## H-terminated Si(110) (one H per surface Si atom), etch step (*Si)SiF3 + HCl(g) → *SiH + SiClF3(g) (HCl breaking the last Si-Si back bond; once the site has reacted with 2 HF), in-plane cell area of 1.25 nm²
r2SCAN+rVV10 results
remark: may include the relief of strain in an etched pit
length of the new Si-H bond in the product: 1.49 Å

## (0001) face of beta-Si3N4 bearing 6.0 fluorine atoms and 6.0 NH groups per square nanometer, etch step H(g) → H (on the site's own Si), with the surface's N-Si parted (the first reaction of H• near the Si-N back bond (to *NH) of (*N)2(*NH)SiF), in-plane cell area of 1.50 nm²
r2SCAN+rVV10 results
length of the new Si-H bond in the product: 1.48 Å